Relaxed structures from a DFT study of interstitial Pt in MgZnSe2 (P-4m2)

They can include metastable forms and reference structures, such as a clean host or a free molecule. Learned potentials proposed many of the starting structures, and made any amorphous part.

A periodic cell (Mg12PtSe24Zn12, charge +3, net moment 1 μB), relaxed in r2SCAN+rVV10 with forces of up to 0.10 eV/Å left:
49
Lattice="-4.0806 -8.1612 -5.8158 4.0806 -8.1612 5.8158 -8.1612 4.0806 5.8158" pbc="T T T"
Zn -2.175 -6.188 -2.956
Zn -6.126 -6.18 -2.893
Se -6.221 -8.236 -1.593
Se -2.228 -3.909 -1.562
Se -2.023 -12.196 -1.513
Se -2.063 -8.148 -1.507
Se -6.118 -4.101 -1.475
Mg -4.16 -8.24 -0.085
Mg 0.006 -12.27 0.029
Mg -8.241 -4.084 0.06
Mg -4.139 -4.401 0.163
Se -4.117 -2.082 1.273
Se 0.015 -6.061 1.442
Se -0.082 -14.3 1.512
Se -4.251 -10.236 1.476
Se -8.146 -6.154 1.508
Se 0.039 -2.022 1.5
Se -0.007 -10.174 1.646
Se -4.076 -6.364 1.642
Se -8.272 -2.035 1.563
Zn -2.312 -10.332 2.775
Zn -1.951 -6.133 2.81
Zn -1.99 -2.075 2.799
Zn -6.174 -6.185 2.944
Zn -10.165 -6.097 2.89
Zn -6.238 -2.059 2.868
Zn -6.233 -10.198 2.956
Se 2.009 -8.139 4.234
Se -6.117 -4.093 4.229
Se -2.07 -4.114 4.175
Se -6.171 -0.025 4.217
Se -6.144 -12.235 4.3
Se -1.854 -8.34 4.285
Se -6.11 -8.183 4.345
Pt -0.009 -10.21 4.352
Mg -0.042 -4.056 5.715
Mg -4.074 -4.032 5.738
Mg -4.04 -8.251 5.798
Mg -8.15 -4.016 5.778
Mg -4.156 -0.028 5.801
Mg -8.197 0.087 5.762
Mg -8.161 4.07 5.806
Mg 0.11 -7.914 5.973
Se -3.931 -6.123 7.198
Se -4.122 -2.06 7.336
Se 0 -5.948 7.421
Zn -5.87 -6.008 8.518
Zn -6.147 -1.911 8.655
Zn -2.035 -6.102 8.771

A periodic cell (Mg12PtSe24Zn12, charge +2), relaxed in r2SCAN+rVV10:
49
Lattice="-4.0806 -8.1612 -5.8158 4.0806 -8.1612 5.8158 -8.1612 4.0806 5.8158" pbc="T T T"
Zn -2.032 -10.364 -2.872
Zn -6.104 -5.977 -2.832
Se -1.907 -8.222 -1.681
Se -2.064 -4.113 -1.609
Se -2.127 -12.338 -1.487
Se -6.108 -3.931 -1.532
Se -6.103 -8.078 -1.205
Mg -3.778 -7.927 -0.061
Mg -8.145 -4.213 -0.075
Mg -0.076 -12.278 -0.037
Mg -0.107 -4.065 0.003
Mg -4.022 -3.821 -0.044
Mg -0.074 -0.052 0.04
Mg -4.124 -12.143 0.089
Pt -6.149 -8.155 1.449
Se -3.797 -5.871 1.443
Se -8.191 -2.136 1.392
Se -0.041 -14.31 1.535
Se -0.066 -10.22 1.461
Se -4.245 -9.952 1.548
Se -8.039 -6.363 1.472
Se 0.01 -6.138 1.466
Se -0.001 -2.063 1.597
Se -4.016 -1.897 1.633
Zn -5.808 -5.908 2.774
Zn -10.182 -2.053 2.82
Zn -6.173 -2.023 2.796
Zn -6.406 -10.47 2.902
Zn 1.988 -10.246 2.856
Zn -2.02 -10.028 2.937
Zn -1.887 -5.997 2.949
Zn 1.896 -6.247 2.979
Zn -1.996 -2.022 3.047
Se -6.186 -8.206 4.055
Se -6.124 -4.054 4.198
Se -6.293 -0.032 4.206
Se -6.191 -12.374 4.319
Se 1.99 -8.265 4.315
Se -1.998 -8.039 4.301
Se -2.038 -4.034 4.385
Mg -4.093 -8.263 5.677
Mg -4.368 -0.264 5.734
Mg -4.143 -4.233 5.764
Mg -8.125 -4.104 5.77
Mg 0.011 -8.054 5.888
Se -4.168 -6.259 7.252
Se -4.321 -2.262 7.327
Se 0.007 -6.027 7.443
Zn -2.136 -6.178 8.644

A periodic cell (Mg12PtSe24Zn12, charge +1, net moment 1 μB), relaxed in r2SCAN+rVV10 with forces of up to 0.21 eV/Å left:
49
Lattice="-4.0806 -8.1612 -5.8158 4.0806 -8.1612 5.8158 -8.1612 4.0806 5.8158" pbc="T T T"
Zn -2.186 -10.159 -2.879
Zn -6.118 -6.098 -2.922
Zn -2.078 -6.103 -2.89
Se -2.025 -4.044 -1.56
Se -2.078 -12.204 -1.514
Se -6.124 -8.117 -1.531
Se -2.114 -8.13 -1.504
Se -6.063 -4.062 -1.537
Mg -4.083 -12.218 0.023
Mg -0.078 -8.129 0.008
Mg -8.062 -4.049 -0.02
Mg -4.03 -4.007 -0.017
Mg -0.014 -4.035 -0.011
Mg -0.076 -12.221 0.051
Mg -4.153 -8.104 0.072
Se -0.016 -14.269 1.532
Se -4.011 -10.183 1.535
Se 0.019 -10.162 1.516
Se -8.353 -6.14 1.473
Se 0.004 -6.075 1.502
Se -3.976 -6.022 1.525
Se -4.094 -1.992 1.523
Se -0.071 -2 1.501
Se -8.172 -2.068 1.557
Pt -7.149 -7.978 2.668
Zn -5.992 -10.313 2.906
Zn -1.983 -10.178 2.928
Zn 1.966 -6.079 2.941
Zn -1.971 -6.05 2.929
Zn -6.122 -2.01 2.876
Zn -2.07 -1.981 2.902
Zn -5.864 -5.89 3.02
Se -6.179 0.02 4.234
Se -6.075 -12.253 4.333
Se -1.945 -8.116 4.272
Se 2.081 -8.129 4.259
Se -2.014 -4.009 4.291
Se -6.126 -3.966 4.374
Se -5.965 -8.298 4.664
Mg -4.131 0.049 5.676
Mg -8.156 -12.2 5.815
Mg 0.078 -8.122 5.814
Mg -4.021 -4.007 5.8
Mg -3.765 -8.126 5.994
Se 0.007 -6.093 7.345
Se -4.053 -6.015 7.352
Se -4.127 -1.942 7.371
Zn -6.115 -6.095 8.708
Zn -2.012 -6.093 8.723

A periodic cell (Mg12PtSe24Zn12, charge +1, net moment 1 μB), relaxed in r2SCAN+rVV10:
49
Lattice="-4.0806 -8.1612 -5.8158 4.0806 -8.1612 5.8158 -8.1612 4.0806 5.8158" pbc="T T T"
Zn -6.14 -6.06 -2.951
Zn -2.103 -10.176 -2.931
Zn -2.049 -6.098 -2.919
Se -2.032 -8.142 -1.569
Se -2.083 -4.054 -1.562
Se -2.095 -12.19 -1.504
Se -6.119 -8.273 -1.548
Se -6.178 -4.093 -1.512
Mg -0.058 -12.264 0.02
Mg -4.029 -8.121 -0.046
Mg -8.223 -4.062 0.019
Mg -4.103 -4.085 -0.02
Mg -0.043 -4.082 -0.045
Pt -6.397 -9.803 0.65
Se -0.029 -14.303 1.537
Se -3.98 -10.195 1.458
Se -0.02 -10.201 1.51
Se -8.226 -6.105 1.52
Se -4.148 -6.13 1.483
Se -0.079 -6.138 1.463
Se -4.129 -2.055 1.502
Se -8.198 -2.018 1.504
Se -0.025 -2.049 1.477
Zn -2.109 -6.186 2.817
Zn -2.069 -2.127 2.816
Zn -6.174 -6.15 2.858
Zn -6.164 -2.068 2.878
Zn -1.905 -10.188 3.034
Zn -6 -10.185 3.088
Zn 1.738 -6.063 3.067
Se -2.048 -4.164 4.19
Se -6.154 -4.115 4.218
Se -6.186 -0.006 4.228
Se -6.163 -12.259 4.281
Se 1.987 -8.153 4.281
Se -6.17 -8.13 4.323
Se -2.083 -8.145 4.297
Mg -4.089 -4.124 5.687
Mg -4.191 0.118 5.748
Mg -0.04 -8.171 5.823
Mg 4.029 -8.155 5.802
Mg -4.119 -8.136 5.83
Mg -8.157 -4.103 5.77
Mg -0.078 -4.101 5.798
Se -4.491 -2.145 7.241
Se -4.101 -6.082 7.311
Se -0.023 -6.134 7.351
Zn -6.13 -6.102 8.686
Zn -2.084 -6.127 8.685

A periodic cell (Mg12PtSe24Zn12), relaxed in r2SCAN+rVV10:
49
Lattice="-4.0806 -8.1612 -5.8158 4.0806 -8.1612 5.8158 -8.1612 4.0806 5.8158" pbc="T T T"
Zn -2.384 -5.784 -2.966
Zn -6.226 -6.118 -2.888
Se -2.087 -12.302 -1.539
Se -6.081 -8.167 -1.538
Se -6.187 -4.102 -1.528
Se -2.168 -3.927 -1.462
Se -2.056 -8.435 -1.445
Mg -0.05 -4.15 -0.07
Mg -4.089 -12.241 0.025
Mg -0.061 -12.172 -0.035
Mg -8.116 -8.188 -0.015
Mg -4.097 -8.121 0.039
Mg -0.025 -0.018 0.01
Mg -8.198 -4.059 0.086
Mg -4.201 -4.006 0.058
Se -7.677 -1.867 1.197
Se -0.182 -14.238 1.447
Se -4.103 -10.187 1.535
Se -0.037 -10.188 1.547
Se -8.124 -6.17 1.51
Se -4.061 -6.085 1.523
Se 0.008 -6.137 1.5
Se 0.028 -2.095 1.467
Se -4.004 -2.02 1.616
Zn -10.195 -6.261 2.835
Zn -6.121 -10.216 2.934
Zn -2.075 -10.205 2.937
Zn 1.962 -10.1 2.937
Zn -6.099 -6.157 2.886
Zn 2.024 -6.151 2.904
Zn -2.003 -6.105 2.889
Zn -1.942 -2.054 2.905
Zn -6.037 -2.031 3.03
Pt -8.627 -3.067 3.054
Se -6.135 -12.222 4.341
Se -6.161 -8.161 4.294
Se -2.052 -8.121 4.262
Se 1.984 -8.121 4.345
Se -6.05 -4.157 4.321
Se -2.017 -4.085 4.295
Se -6.107 0.025 4.34
Mg -4.115 -7.934 5.747
Mg -8.139 -4.09 5.8
Mg -0.069 -8.175 5.869
Mg -4.02 -4.053 5.858
Se -0.085 -6.115 7.363
Se -4.127 -6.049 7.422
Se -4.079 -2.028 7.368
Zn -2.078 -6.103 8.781

A periodic cell (Mg12PtSe24Zn12), relaxed in r2SCAN+rVV10:
49
Lattice="-4.0806 -8.1612 -5.8158 4.0806 -8.1612 5.8158 -8.1612 4.0806 5.8158" pbc="T T T"
Zn -2.092 -6.121 -2.854
Zn -6.202 -6.03 -2.899
Se -1.954 -12.311 -1.515
Se -2.045 -8.163 -1.488
Se -6.151 -4.058 -1.484
Se -2.062 -4.08 -1.48
Se -6.265 -7.993 -1.445
Mg -4.138 -8.233 -0.063
Mg -8.206 -4.087 0.024
Mg -4.095 -4.092 0.027
Mg -0.048 -4.099 0.079
Se 0.466 -1.935 1.255
Se -4.308 -1.982 1.441
Se -4.073 -10.236 1.483
Se 0.012 -10.231 1.531
Se -4.039 -6.179 1.464
Se 0.047 -6.206 1.512
Se -8.27 -2.04 1.533
Se -0.05 -14.263 1.59
Se -8.057 -6.089 1.589
Zn -2.027 -6.285 2.835
Zn -2.045 -10.269 2.875
Zn -6.08 -10.206 2.879
Zn 2.036 -10.234 2.93
Zn -6.007 -6.143 2.902
Zn -6.263 -2.032 2.924
Zn -2.464 -1.658 2.879
Zn -10.069 -6.129 3
Pt -0.658 -3.159 2.989
Se -6.128 -12.226 4.257
Se -2.081 -8.266 4.252
Se -6.093 -8.18 4.277
Se 2.009 -8.181 4.298
Se -6.11 -4.09 4.262
Se -6.197 -0.018 4.282
Se -2.099 -4.451 4.434
Mg -8.182 -12.097 5.757
Mg -8.094 -8.186 5.843
Mg -4.08 -8.172 5.818
Mg -0.068 -8.091 5.763
Mg -8.137 -4.14 5.793
Mg 0.019 -4.086 5.753
Mg -4.149 -4.058 5.862
Mg -4.224 0.07 5.882
Se -4.114 -6.129 7.344
Se -0.029 -6.105 7.342
Se -4.06 -2.015 7.334
Zn -2.072 -6.132 8.722
Zn -6.088 -2.089 8.71

A periodic cell (Mg12PtSe24Zn12, charge -2), relaxed in r2SCAN+rVV10:
49
Lattice="-4.0806 -8.1612 -5.8158 4.0806 -8.1612 5.8158 -8.1612 4.0806 5.8158" pbc="T T T"
Mg -4.09 -8.169 -5.743
Zn -2.106 -6.138 -2.935
Zn -2.325 -10.192 -2.708
Zn -6.147 -6.154 -2.496
Se -6.261 -8.57 -1.744
Se -2.147 -4.11 -1.513
Se -2.124 -12.277 -1.405
Se -2.212 -8.096 -1.429
Mg -4.407 -7.898 -0.054
Mg -4.361 -4.365 -0.112
Mg -0.027 -12.254 0.049
Mg -8.119 -8.051 -0.021
Mg -8.093 -4.154 -0.036
Mg -0.051 -4.145 -0.047
Pt -6.318 -6.12 0.068
Mg -4.102 -12.226 0.201
Se -4.18 -10.009 1.441
Se -4.216 -2.248 1.389
Se 0.004 -10.125 1.463
Se 0.071 -6.139 1.547
Se -8.239 -2.054 1.493
Se -0.096 -2.135 1.484
Se -0.116 -14.29 1.598
Se -8.517 -6.094 1.703
Se -3.785 -6.109 1.742
Zn -2.112 -9.901 2.73
Zn -6.118 -6.106 2.674
Zn -2.204 -2.368 2.738
Zn -6.138 -10.173 2.917
Zn -6.168 -2.055 2.859
Zn 1.978 -10.21 2.954
Zn -1.839 -6.124 3.113
Se -2.152 -11.872 4.044
Se -6.163 -4.097 4.236
Se -6.154 -12.22 4.315
Se 2.029 -8.163 4.344
Se -6.181 -8.11 4.27
Se -6.154 -0.03 4.275
Se -1.99 -8.142 4.421
Se -2.017 -4.121 4.443
Mg -8.213 -4.039 5.739
Mg -4.135 -8.152 5.799
Mg -4.157 -4.055 5.819
Mg 0.032 -8.207 5.954
Se -4.104 -1.991 7.338
Se -4.146 -6.111 7.36
Se 0.006 -6.152 7.468
Zn -2.081 -6.116 8.745
Zn -6.081 -2.032 8.764

A periodic cell (Mg12PtSe24Zn12, charge +1, net moment 1 μB), relaxed in r2SCAN+rVV10 with forces of up to 0.15 eV/Å left:
49
Lattice="-4.0806 -8.1612 -5.8158 4.0806 -8.1612 5.8158 -8.1612 4.0806 5.8158" pbc="T T T"
Se -4.06 -6.138 -4.025
Zn -6.339 -6.124 -2.756
Se -2.061 -12.256 -1.555
Se -6.095 -8.189 -1.513
Se -1.978 -8.202 -1.481
Se -6.121 -4.074 -1.49
Se -1.992 -4.079 -1.469
Mg -0.048 -12.182 -0.067
Mg -8.114 -8.176 0.027
Mg -4.042 -8.166 -0.005
Mg -4.056 -4.106 0.011
Mg -8.168 -4.049 0.039
Mg 0.032 -8.199 0.064
Mg 0.03 -4.09 0.062
Se -4.044 -10.218 1.496
Se -8.159 -6.123 1.524
Se -4.054 -6.144 1.535
Se 0.008 -6.146 1.548
Se -4.04 -2.068 1.54
Se 0.027 -2.028 1.547
Se 0.002 -10.254 1.557
Se -8.043 -2.051 1.618
Zn -6.111 -10.227 2.779
Zn -6.11 -5.97 2.798
Zn -2.044 -10.211 2.917
Zn 2.031 -10.242 2.938
Zn -2.018 -6.151 2.931
Zn -10.182 -6.115 2.922
Zn -2.014 -2.067 2.908
Zn -10.054 -2.056 3.026
Zn -6.002 -2.063 2.987
Se -6.056 -12.278 4.212
Se -6.061 -8.18 4.212
Se -2.049 -8.19 4.303
Se 2.001 -8.182 4.274
Se -6.093 -4.11 4.346
Se -2.025 -4.102 4.284
Se -6.087 -0.012 4.345
Pt -6.674 -10.224 5.718
Mg 4.024 -8.255 5.746
Mg -4.08 -8.224 5.835
Mg -0.015 -8.212 5.816
Mg -4.032 -4.122 5.824
Mg 0.005 -4.085 5.796
Se -4.118 -6.162 7.34
Se -0.022 -6.14 7.316
Se -4.093 -2.072 7.327
Zn -2.075 -6.314 8.614
Zn -6.112 -2.061 8.729

A periodic cell (Mg24PtSe48Zn24, charge +2), relaxed in r2SCAN+rVV10:
97
Lattice="0 8.1612 11.6317 8.1612 -12.2419 0 8.1612 12.2419 0" pbc="T T T"
Mg 8.168 -4.113 0.04
Mg 12.239 -4.112 0.03
Mg 8.175 -0.017 0.001
Mg 8.15 4.106 0.005
Mg 12.252 4.102 0.007
Mg 8.249 8.243 0.004
Se 8.187 -6.208 1.515
Se 8.134 -2.045 1.54
Se 12.266 -2.049 1.539
Se 3.896 1.842 1.536
Se 8.134 2.036 1.502
Se 12.268 2.031 1.504
Se 4.083 6.034 1.506
Se 8.188 6.182 1.502
Se 12.241 6.185 1.497
Se 8.355 -10.41 1.556
Se 3.89 -1.85 1.565
Pt 2.046 -0.01 1.567
Se 8.36 10.394 1.588
Zn 6.128 -6.127 2.865
Zn 10.22 -6.118 2.884
Zn 6.126 -1.958 2.941
Zn 10.198 -2.04 2.918
Zn 14.264 1.95 2.917
Zn 6.118 1.957 2.897
Zn 10.198 2.042 2.881
Zn 6.138 6.11 2.863
Zn 10.217 6.099 2.88
Zn 6.084 10.272 2.97
Zn 2.057 2.029 3.331
Zn 10.215 10.201 3.371
Se 6.075 -4.062 4.213
Se 6.11 4.037 4.205
Se 14.313 4.038 4.207
Se 6.183 8.171 4.223
Se 10.214 -4.093 4.269
Se 6.077 0.015 4.345
Se 10.195 0.015 4.27
Se 10.214 4.07 4.261
Se 2.061 4.14 4.393
Se 10.221 8.071 4.397
Se 6.139 12.25 4.36
Se 10.203 12.248 4.72
Mg 8.134 -4.072 5.738
Mg 8.168 0.046 5.807
Mg 12.205 0.045 5.825
Mg 4.162 4.041 5.839
Mg 8.154 4.043 5.763
Mg 12.27 4.04 5.77
Mg 16.275 4.042 5.825
Mg 4.123 8.164 5.75
Mg 8.136 8.122 5.867
Mg 12.3 8.12 5.877
Mg 8.046 12.243 6.041
Mg 4.189 0.004 6.056
Se 8.106 -6.12 7.251
Se 8.106 -2.026 7.255
Se 12.25 6.049 7.327
Se 4.156 6.122 7.265
Se 8.173 6.053 7.324
Se 4.134 10.212 7.263
Se 8.138 2.057 7.36
Se 12.253 2.06 7.371
Se 8.167 10.143 7.4
Se 12.256 10.141 7.411
Se 8.116 14.326 7.443
Se 4.12 2.087 7.458
Zn 10.195 -1.991 8.513
Zn 2.045 6.071 8.499
Zn 6.147 -2.04 8.742
Zn 10.188 2.074 8.709
Zn 6.153 6.07 8.697
Zn 10.212 6.079 8.712
Zn 14.278 6.065 8.692
Zn 6.115 10.201 8.721
Zn 6.159 2.053 8.83
Zn 10.208 10.166 8.776
Zn 6.082 14.301 8.824
Zn 10.19 14.267 8.76
Se 2.039 8.161 9.779
Se 10.197 -0.037 10.008
Se 2.036 4.145 10.034
Se 10.201 4.07 10.138
Se 6.186 8.133 10.05
Se 10.205 8.107 10.113
Se 14.235 8.123 10.056
Se 6.082 12.208 10.149
Se 10.202 12.228 10.128
Se 6.172 -0.035 10.168
Se 6.104 4.114 10.188
Se 6.151 16.359 10.188
Mg 8.203 -4.107 11.313
Mg 4.045 8.14 11.293
Mg 8.261 -0.086 11.619
Mg 3.996 4.153 11.615
Mg 12.237 8.14 11.63
Mg 3.99 12.17 11.592

A periodic cell (Mg24PtSe48Zn24), relaxed in r2SCAN+rVV10:
97
Lattice="0 8.1612 11.6317 8.1612 -12.2419 0 8.1612 12.2419 0" pbc="T T T"
Mg 4.075 -4.067 0.001
Mg 8.156 -4.074 0.009
Mg 12.233 -4.082 0.001
Mg 8.113 0.008 0.015
Mg 12.252 0.003 0.006
Mg 8.148 8.172 0.003
Pt 2.072 2.044 1.07
Se 7.805 -10.194 1.316
Se 4.492 2.051 1.305
Se 8.16 -6.131 1.512
Se 4.068 -2.028 1.528
Se 8.156 -2.035 1.534
Se 12.239 -2.04 1.527
Se 8.17 2.044 1.543
Se 12.229 2.046 1.537
Se 4.068 6.111 1.513
Se 8.153 6.121 1.513
Se 12.236 6.121 1.503
Se 8.168 10.214 1.527
Zn 6.113 -6.111 2.874
Zn 10.196 -6.113 2.873
Zn 6.111 -2.035 2.891
Zn 10.2 -2.037 2.905
Zn 10.201 2.044 2.902
Zn 6.111 6.13 2.878
Zn 10.198 6.129 2.883
Zn 6.122 10.2 2.889
Zn 10.199 10.192 2.892
Zn 14.184 2.039 3.018
Zn 6.222 2.05 3.045
Zn 2.042 2.029 3.428
Se 6.102 -4.081 4.27
Se 10.195 -4.085 4.278
Se 6.107 -0.017 4.322
Se 10.202 0.006 4.289
Se 6.116 4.12 4.316
Se 10.191 4.095 4.27
Se 14.273 4.112 4.3
Se 6.121 8.161 4.273
Se 10.194 8.158 4.282
Se 6.132 12.223 4.311
Se 2.031 4.188 4.426
Se 10.2 12.126 4.454
Mg 8.144 -4.086 5.792
Mg 8.169 0.004 5.824
Mg 12.236 0.003 5.821
Mg 8.172 4.12 5.816
Mg 12.215 4.113 5.807
Mg 4.08 8.156 5.797
Mg 8.154 8.161 5.81
Mg 12.232 8.16 5.812
Mg 4.119 -0.031 5.917
Mg 4.111 4.097 5.884
Mg 16.267 4.093 5.874
Mg 8.115 12.207 5.909
Se 8.124 -6.105 7.348
Se 8.137 -2.049 7.318
Se 8.141 2.07 7.312
Se 12.259 2.068 7.309
Se 8.171 6.137 7.35
Se 12.205 6.13 7.345
Se 4.101 10.195 7.318
Se 4.068 2.043 7.364
Se 4.096 6.139 7.356
Se 8.145 10.16 7.387
Se 12.242 10.16 7.388
Se 8.169 14.282 7.355
Zn 10.199 -2.044 8.651
Zn 6.12 2.055 8.728
Zn 10.2 2.097 8.658
Zn 2.028 6.086 8.686
Zn 6.14 6.128 8.738
Zn 14.241 6.125 8.724
Zn 6.121 14.292 8.721
Zn 6.129 -2.05 8.758
Zn 10.185 6.14 8.756
Zn 6.104 10.19 8.765
Zn 10.192 10.187 8.754
Zn 10.196 14.27 8.757
Se 10.2 0.032 9.983
Se 2.027 8.149 10.012
Se 6.131 0.025 10.082
Se 2.031 4.083 10.111
Se 6.12 4.087 10.116
Se 10.192 4.083 10.109
Se 14.271 4.086 10.107
Se 6.095 8.134 10.109
Se 14.275 8.137 10.102
Se 10.193 12.23 10.128
Se 6.105 12.271 10.082
Se 10.182 8.163 10.151
Mg 8.219 0.022 11.57
Mg 0.037 8.141 11.586
Mg 4.004 8.15 11.603
Mg 8.124 12.236 11.628
Mg 12.268 12.235 11.619
Mg 4.018 12.261 11.574

A periodic cell (Mg24PtSe48Zn24, charge -2), relaxed in r2SCAN+rVV10:
97
Lattice="0 8.1612 11.6317 8.1612 -12.2419 0 8.1612 12.2419 0" pbc="T T T"
Mg 8.147 -4.109 0.001
Mg 8.108 0.005 0.029
Mg 12.285 0.01 0.032
Mg 8.115 4.088 0.022
Mg 12.278 4.089 0.008
Pt 2.046 2.029 0.061
Se 8.165 -6.174 1.489
Se 8.153 -2.055 1.531
Se 12.225 -2.05 1.535
Se 4.083 -1.994 1.51
Se 4.063 6.078 1.496
Se 8.147 6.159 1.518
Se 12.244 6.157 1.511
Se 8.145 10.256 1.507
Se 8.213 2.043 1.558
Se 12.177 2.051 1.555
Se 7.865 -10.209 1.724
Se 4.355 2.025 1.729
Zn 2.026 2.018 2.696
Zn 6.149 -6.106 2.873
Zn 10.194 -6.141 2.896
Zn 6.102 -2.039 2.909
Zn 10.189 -2.046 2.93
Zn 6.078 6.147 2.88
Zn 10.201 6.148 2.883
Zn 6.122 10.207 2.903
Zn 10.195 10.224 2.875
Zn 10.195 2.044 2.976
Zn 6.314 2 3.102
Zn 14.073 2.017 3.106
Se 2.032 4.029 4.231
Se 6.14 -4.076 4.3
Se 10.19 -4.093 4.303
Se 2.032 0.016 4.258
Se 10.193 -0.013 4.345
Se 6.174 4.139 4.304
Se 10.201 4.129 4.305
Se 14.214 4.146 4.315
Se 6.082 8.173 4.301
Se 10.195 8.182 4.285
Se 6.205 -0.081 4.404
Se 14.185 -0.075 4.399
Mg 4.087 3.998 5.725
Mg 16.308 4.006 5.733
Mg 4.067 -0.026 5.782
Mg 8.165 4.201 5.832
Mg 12.231 4.203 5.844
Mg 8.141 8.204 5.8
Mg 12.245 8.198 5.802
Mg 8.157 12.225 5.782
Mg 8.169 -4.06 5.874
Mg 4.047 8.175 5.875
Mg 8.215 -0.057 5.968
Mg 12.175 -0.055 5.961
Se 8.105 -6.212 7.249
Se 4.128 6.024 7.242
Se 4.076 2 7.321
Se 8.112 2.137 7.274
Se 12.275 2.128 7.276
Se 8.139 14.246 7.326
Se 8.158 6.211 7.379
Se 12.236 6.211 7.388
Se 8.15 10.215 7.356
Se 12.249 10.21 7.359
Se 8.251 -2.084 7.487
Se 3.989 10.155 7.484
Zn 2.037 5.811 8.53
Zn 10.191 2.342 8.592
Zn 6.124 2.022 8.728
Zn 6.084 6.146 8.744
Zn 10.199 10.207 8.724
Zn 10.188 14.159 8.69
Zn 6.098 14.265 8.742
Zn 6.152 -2.044 8.752
Zn 14.315 6.15 8.754
Zn 10.193 6.286 8.757
Zn 6.09 10.2 8.753
Zn 10.21 -2.094 9.171
Se 10.202 0.408 9.937
Se 2.042 7.688 9.956
Se 6.168 0.002 10.131
Se 6.108 4.083 10.1
Se 14.267 4.085 10.108
Se 10.183 4.266 10.107
Se 6.065 8.163 10.147
Se 6.067 12.242 10.142
Se 10.194 12.199 10.146
Se 10.187 16.153 10.082
Se 10.198 8.246 10.186
Se 14.333 8.165 10.154
Mg 8.329 -0.163 11.608
Mg 4.053 4.13 11.609
Mg 12.215 4.06 11.63
Mg 0.175 8.309 11.617
Mg 3.905 8.298 11.619
Mg 3.906 12.088 11.621
Mg 8.161 16.374 11.616

A periodic cell (Mg24PtSe48Zn24, charge -1, net moment 1 μB), relaxed in r2SCAN+rVV10:
97
Lattice="0 8.1612 11.6317 8.1612 -12.2419 0 8.1612 12.2419 0" pbc="T T T"
Mg 8.14 -4.084 0.002
Mg 12.22 -4.11 0.009
Mg 4.048 -4.029 0.002
Mg 8.104 0.007 0.006
Mg 12.244 -0.004 0.008
Mg 0.06 0.077 0
Mg 3.937 0.133 0.012
Mg 3.953 3.949 0.005
Mg 8.112 4.077 0.006
Mg 12.244 4.093 0.005
Mg 8.139 8.183 0.007
Se 8.145 -6.138 1.5
Se 4.065 -1.985 1.514
Se 8.15 -2.035 1.529
Se 12.221 -2.05 1.528
Se 8.216 2.04 1.544
Se 12.193 2.043 1.531
Se 4.05 6.077 1.498
Se 8.135 6.129 1.523
Se 12.215 6.148 1.515
Se 8.14 10.23 1.519
Se 7.925 -10.199 1.641
Se 4.351 2.039 1.676
Zn 2.067 2.038 2.669
Zn 6.112 -6.098 2.876
Zn 10.181 -6.139 2.892
Zn 6.096 -2.023 2.895
Zn 10.186 -2.047 2.924
Zn 6.071 6.114 2.881
Zn 10.176 6.144 2.902
Zn 6.109 10.194 2.899
Zn 10.188 10.23 2.894
Zn 10.208 2.041 2.951
Zn 6.319 2.023 3.078
Zn 14.095 2.024 3.056
Se 2.036 0.044 4.233
Se 2.027 4.032 4.218
Se 6.106 -4.07 4.285
Se 10.172 -4.093 4.296
Se 10.2 -0.009 4.324
Se 6.152 4.128 4.325
Se 10.191 4.109 4.305
Se 14.233 4.127 4.3
Se 6.078 8.155 4.289
Se 10.171 8.18 4.29
Se 6.177 -0.054 4.374
Se 14.227 -0.051 4.353
Mg 8.156 16.268 5.747
Mg 8.14 -4.066 5.838
Mg 4.056 0.004 5.785
Mg 4.056 4.032 5.756
Mg 8.162 4.158 5.848
Mg 12.228 4.153 5.833
Mg 4.04 8.164 5.841
Mg 8.122 8.185 5.805
Mg 12.221 8.193 5.805
Mg 8.176 12.236 5.783
Mg 8.199 -0.041 5.913
Mg 12.208 -0.05 5.902
Se 8.091 -6.179 7.27
Se 4.068 2.026 7.338
Se 8.119 2.091 7.312
Se 12.267 2.085 7.301
Se 4.082 6.064 7.285
Se 8.14 10.215 7.342
Se 12.228 10.22 7.341
Se 8.144 14.261 7.332
Se 8.187 -2.074 7.428
Se 8.139 6.181 7.377
Se 12.213 6.177 7.364
Se 4.018 10.162 7.423
Zn 10.199 2.245 8.611
Zn 1.997 5.914 8.576
Zn 6.111 -2.04 8.744
Zn 6.102 2.038 8.744
Zn 6.072 6.144 8.745
Zn 14.268 6.131 8.741
Zn 10.178 6.213 8.75
Zn 6.095 10.196 8.744
Zn 10.187 10.212 8.712
Zn 10.184 14.221 8.713
Zn 6.113 14.267 8.743
Zn 10.184 -2.076 8.954
Se 10.181 0.232 9.979
Se 2.011 7.883 9.995
Se 6.126 0.004 10.12
Se 6.094 4.091 10.113
Se 14.261 4.08 10.11
Se 10.185 4.176 10.11
Se 6.053 8.165 10.136
Se 10.177 8.217 10.145
Se 14.286 8.159 10.124
Se 6.065 12.237 10.125
Se 10.178 12.219 10.13
Se 10.174 16.24 10.1
Mg 8.222 -0.07 11.627
Pt 1.954 10.208 11.627
